First-principles data

Crystal, Symmetry, Method, Result, experiment
triclinic ZnIn₃AsSe₄, "P1, triclinic", r²SCAN+rVV10, gap slope with pressure 28.5 meV/GPa; calculated gap slope with log volume -1.06 eV; calculated least direct gap slope with log volume -1.06 eV; hydrostatic bulk modulus 37.3 GPa, -
triclinic Sr₂B₅O₉(OH)·H₂O, "P1, triclinic", r2SCAN, gap slope with pressure 97.0 meV/GPa; calculated gap slope with log volume -6.82 eV; calculated least direct gap slope with log volume -6.73 eV; hydrostatic bulk modulus 70.3 GPa, -
tetragonal ZnCo₃Fe₈O₁₆, "P4̄m2, tetragonal", r²SCAN+U, gap slope with pressure -21.0 meV/GPa; calculated gap slope with log volume 3.86 eV; log moment slope with log volume 0.10; hydrostatic bulk modulus 184 GPa, -
BaAu2F12, P-4m2, r²SCAN+rVV10, gap slope with pressure -118 meV/GPa; calculated gap slope with log volume 2.18 eV; calculated least direct gap slope with log volume 2.05 eV; hydrostatic bulk modulus 18.4 GPa, -
triclinic K₄Ta₂S₁₁, "P1̄, triclinic", r²SCAN+rVV10, gap slope with pressure -42.2 meV/GPa; calculated gap slope with log volume 0.63 eV; calculated least direct gap slope with log volume 0.22 eV; hydrostatic bulk modulus 14.8 GPa, -
monoclinic Ag₂CdSiSe₂S₂, "C2, monoclinic", r2SCAN, gap slope with pressure 56.3 meV/GPa; calculated gap slope with log volume -3.15 eV; hydrostatic bulk modulus 56.0 GPa, -
monoclinic Zn₂(O₂)F₄, "C2/m, monoclinic", r²SCAN+rVV10, gap slope with pressure -36.2 meV/GPa; calculated gap slope with log volume 0.49 eV; calculated least direct gap slope with log volume 0.47 eV; log moment slope with log volume 0.01; hydrostatic bulk modulus 13.6 GPa, -
Ba3CuNb2O9, C2/m, r2SCAN, gap slope with pressure -7.6 meV/GPa; calculated gap slope with log volume 1.07 eV; calculated least direct gap slope with log volume 1.14 eV; log moment slope with log volume -0.07; hydrostatic bulk modulus 139 GPa, -
BaVOF4, Fdd2, r²SCAN+U, gap slope with pressure -8.7 meV/GPa; calculated gap slope with log volume 0.46 eV; calculated least direct gap slope with log volume 0.37 eV; log moment slope with log volume 0.10; hydrostatic bulk modulus 52.9 GPa, -
orthorhombic BaSbO(BO₃), "Pnma, orthorhombic", r2SCAN, gap slope with pressure 9.6 meV/GPa; calculated gap slope with log volume -0.49 eV; calculated least direct gap slope with log volume -0.01 eV; hydrostatic bulk modulus 51.1 GPa, -
Rb4CdV5O15Cl, P4, r2SCAN, gap slope with pressure 9.3 meV/GPa; calculated gap slope with log volume -0.27 eV; calculated least direct gap slope with log volume 0.01 eV; hydrostatic bulk modulus 29.2 GPa, -
tetragonal AlPTe₄, "P4̄2c, tetragonal", r²SCAN+rVV10, gap slope with pressure -280 meV/GPa; calculated gap slope with log volume 5.09 eV; calculated least direct gap slope with log volume 5.09 eV; hydrostatic bulk modulus 18.2 GPa, -
cubic CrV₂O₇, "Pa3̄, cubic", r²SCAN+U, gap slope with pressure 20.8 meV/GPa; calculated gap slope with log volume -1.16 eV; log moment slope with log volume 0.61; hydrostatic bulk modulus 56.0 GPa, -
AlCr2VS6, R3, r2SCAN, gap slope with pressure -6.1 meV/GPa; calculated gap slope with log volume 0.63 eV; calculated least direct gap slope with log volume 0.53 eV; log moment slope with log volume 0.41; hydrostatic bulk modulus 104 GPa, -
rhombohedral Li₃LaSe₃, "R3̄, rhombohedral", r2SCAN, gap slope with pressure -29.4 meV/GPa; calculated gap slope with log volume 1.09 eV; calculated least direct gap slope with log volume 0.62 eV; hydrostatic bulk modulus 36.9 GPa, -
Na4Cu(P3O9)2·4H2O, P-1, r2SCAN, gap slope with pressure -101 meV/GPa; calculated gap slope with log volume 3.58 eV; calculated least direct gap slope with log volume 3.46 eV; hydrostatic bulk modulus 35.6 GPa, -
rhombohedral Sr₃Ir₂O₉, "R3̄c, rhombohedral", r2SCAN, gap slope with pressure -13.8 meV/GPa; calculated gap slope with log volume 1.25 eV; calculated least direct gap slope with log volume 1.42 eV; log moment slope with log volume 0.27; hydrostatic bulk modulus 90.2 GPa, -
ZnNiHfO4, Imma, r²SCAN+U, gap slope with pressure 23.0 meV/GPa; calculated gap slope with log volume -3.82 eV; calculated least direct gap slope with log volume -3.81 eV; log moment slope with log volume 0.01; hydrostatic bulk modulus 166 GPa, -
monoclinic C₁₂H₈Ag₂FeN₈, "C2/c, monoclinic", r²SCAN+rVV10, gap slope with pressure 8.2 meV/GPa; calculated gap slope with log volume -0.23 eV; calculated least direct gap slope with log volume 0.27 eV; hydrostatic bulk modulus 28.3 GPa, -
hexagonal ordered CaTe₀.₅S₀.₅, "P6₃/mmc, hexagonal", r²SCAN+rVV10, gap slope with pressure -61.2 meV/GPa; calculated gap slope with log volume 3.11 eV; calculated least direct gap slope with log volume 1.74 eV; hydrostatic bulk modulus 50.8 GPa, -
monoclinic Co(BF₄)₂, "C2/c, monoclinic", r²SCAN+U+rVV10, gap slope with pressure 50.0 meV/GPa; calculated gap slope with log volume -0.61 eV; calculated least direct gap slope with log volume -0.57 eV; log moment slope with log volume 0.00; hydrostatic bulk modulus 12.3 GPa, -
K2PtCl4, P4/mmm, r²SCAN+rVV10, gap slope with pressure -98.8 meV/GPa; calculated gap slope with log volume 1.72 eV; calculated least direct gap slope with log volume 0.93 eV; hydrostatic bulk modulus 17.4 GPa, -
cubic Fe₂CrSi, "Fm3̄m, cubic", r2SCAN, gap slope with pressure -1.7 meV/GPa; calculated gap slope with log volume 0.43 eV; calculated least direct gap slope with log volume 1.44 eV; log moment slope with log volume 1.01; hydrostatic bulk modulus 258 GPa, -
normal spinel MgGa₂O₄, -, r2SCAN, gap slope with pressure 45.4 meV/GPa; calculated gap slope with log volume -8.46 eV; calculated least direct gap slope with log volume -8.46 eV; hydrostatic bulk modulus 186 GPa, "bulk modulus = 192 GPa (spinel, derived from measured elastic constants)"